Formula	Case	Functional	Remark	Result
amorphous In-Ga oxide (In:Ga = 1:5)	14 O atoms (those within 4 Å of the defect) at an O vacancy (charge 0; the missing O was bonded to 3 Ga; nearest metals Ga at 1.4 Å, Ga at 1.6 Å, Ga at 2.8 Å, Ga at 3.2 Å and Ga at 3.4 Å)	r2SCAN meta-GGA	not checked against measurements; a learned potential made the glass	mean initial-state O 1s binding-energy shift (relative to the same atoms without the defect) -0.02 eV
(0001) face of alpha-quartz SiO₂ bearing 9.7 fluorine atoms per square nanometer	etch step (*O)SiF3 + HF(g) + NH3(g) → *OH + NH3(g) + SiF4(g) (HF breaking the last Si-O back bond, with NH3 as the proton's relay; once the site has reacted with 1 HF), 1.44 nm² cell	r2SCAN+rVV10	not checked against measurements	co-adsorption energy of both molecules before reaction (negative if bound) -0.94 eV; reaction energy (from the separated reactants to the separated products) -0.09 eV; reaction energy (from the separated reactants to the adsorbed products, before desorption) -1.42 eV; desorption energy of both gaseous products 1.33 eV
V_N + O near the Al₂O₃/GaN(0001) interface	0.9 Å into the GaN from interface 2, the N face, (000-1), of GaN against Al2O3	HSE06 hybrid DFT	one site in one model	net spin moment (charge state -1) 0.00 μB; length of the O atom's shortest bond, to Al (charge state -1) 1.785 Å; intrinsic atomic orbital (IAO) charge of the O atom (charge state -1) -0.83 e
MoO₂Br₂(ads) → MoOBr₂(ads) + O(ads) on Mo(321) at a H precoverage of 10.8 nm⁻²	1.11 nm² cell	RPBE//rev-vdW-DF2	it may split as it lands; a ligand has nearly left the adsorbed molecule; further bonds break past the saddle	activation barrier from the adsorbed reactant 0.49 eV